Simulation summary

formula & space group & case & functional & remark & result \\
\hline
clean (2 × 1) Si(001) surface & - & band of the twist of BH2 bonded to two Ge (one mode per cell) at the reacting site after the step BH3(g) → BH2* + H* (at the two atoms of one dimer (bare Ge and bare Ge)), 2.4 nm² surface cell & r2SCAN+rVV10 & not checked against measurements; this method's intensities are noisy on Si and Ge, and weak ones by twofold or more; the product may have lower forms & IIR per cell (E ⊥ surface) 0.0 km/mol \\
twin boundary on the (211) plane of β-Sn & - & - & DFT (r2SCAN) & not checked against measurements; r2SCAN puts another bulk phase lower; a lower structure may exist; the work of separation may be too high; the cut leaves faces that lie above the crystal's plain ones; may depend on the cell's size & work of separation (W_sep) 0.94 J m⁻² \\
lutetium tin carbide Lu3SnC & Pm-3m & r2SCAN lattice parameters and atomic positions & r2SCAN + SOC + Boltzmann transport with a constant relaxation time & the same calculation in r2SCAN missed its lab check on Hall coefficients for a constant mean free path & low-field ordinary Hall constant at 295 K (positive if hole-like) -6.83 ×10⁻¹⁰ m³/C \\
Al(NCO)⁺ formation from gaseous AlCl(NCO)⁺ by neutral loss of Cl & - & - & ωB97M-V//ωB97X-D3(BJ) & not checked against measurements & energy change on dissociation at 0 K 4.52 eV \\
amorphous InGaZnO4 of low density (5.53 g/cm³) & - & O atom (bonded to 1 Ga and 2 Zn; 2.52 Å from the defect) at an O vacancy holding two H (charge +2; as one H on metal and a hydroxyl; the missing O was bonded to 2 In and 2 Zn; nearest metals In at 1.9 Å, In at 2.1 Å, Zn at 2.4 Å, Zn at 3.1 Å and Ga at 3.6 Å) & DFT (r2SCAN) & such values missed their lab check; a learned potential made the glass & ¹⁷O QCC (C_Q) 4.61 MHz; quadrupolar asymmetry parameter ηQ 0.22 \\
monoclinic (P21/c) Hf0.5Zr0.5O2 with Ta on 6.25% of cation sites and N on 3.12% of anion sites & - & unstressed, disorder represented by a single Hf15Zr15Ta2O62N2 quasirandom cell & HSE06 on r2SCAN+rVV10 geometries & not checked against measurements & calculated energy gap (counting any defect levels) 4.85 eV \\
slab model of the tetragonal ZrO2 (110) surface (P42/nmc, free-standing, 6 cation layers) & - & hkl in the 3.6 × 3.6 × 5.2 Å cell setting, NH-for-O substitution at 2 per 26 Å² on each face & r2SCAN+rVV10 & not checked against measurements; it may have no barrier to the lower form; only metastable & mean metal–ligand bond distance ⟨d⟩ in metal layer 1 numbered from the surface and averaged over the two faces 2.104 Å; mean metal–ligand bond distance ⟨d⟩ in metal layer 2 numbered from the surface and averaged over the two faces 2.165 Å; mean metal–ligand bond distance ⟨d⟩ in metal layer 3 numbered from the surface and averaged over the two faces 2.151 Å \\
Σ9 (771)/(-5-57) asymmetrical [1-10] tilt grain boundary in fcc gold & - & - & DFT (r2SCAN) & this method missed its lab check; a lower structure may exist; may depend on the cell's size & grain boundary energy 0.319 J m⁻²; excess volume per unit area 0.37 Å \\
the gas-phase dissociative ionization e⁻ + SiH3(NEtMe) → SiH2(NEtMe)⁺ + H + 2 e⁻ & - & - & CCSD(T)//ωB97X-D3(BJ) & not checked against measurements & minimum energy thermochemically required for the reaction at 0 K 9.95 eV \\
zinc at a Σ5 coincidence-site-lattice symmetric tilt boundary in fcc Cu, (310) plane and [001] tilt axis & - & substitutional solute on the Cu site, 2.47 atoms nm⁻² & PBEsol + Landauer transport & the same calculation in r2SCAN missed its lab check on pure metals' clean boundaries; may not be converged & change in specific resistance relative to the clean grain boundary -0.024 fΩ m²; resistance-area product 0.127 fΩ m²; electron reflection coefficient R (mean) 12.8 %; area-normalised Landauer conductance, G/A 1.001 ×10¹⁵ S/m² \\
zirconium silicide Zr2Si & I4/mcm & off-center O_Si & DFT (r2SCAN) & not checked against measurements & formation energy relative to the most stable O site in the extreme Zr-rich limit, where a native defect has zero formation energy 0.18 eV; formation energy relative to the most stable O site in the extreme Si-rich limit, where a native defect has zero formation energy 4.17 eV; relative formation energy of O (most stable site = 0) at chemical potentials midway between the two limits 2.17 eV \\
hydrogenated amorphous silicon carbide (SiC:H) with 42% H (modelled as Si40C44H60) & - & reaction Si-CH3 + HF → Si-F + CH4 of one molecule with one Si-CH3 bond, at one 1.86 Å bond picked as typical, with the attacked Si bonded to 4 C, and the leaving C to 3 H and 1 Si at angles of 107°, 113° and 114° to the bond & PBE0-D3(BJ) on r2SCAN+rVV10 geometries & the glass is a bond-switching model & calculated zone-center band gap of the bare supercell before adding the molecule 4.35 eV; calculated HOMO–LUMO gap of the reactant-complex cell at Γ 4.36 eV; calculated Eg(Γ) at the transition state 4.27 eV; calculated Eg (supercell, Γ, product state) 4.39 eV \\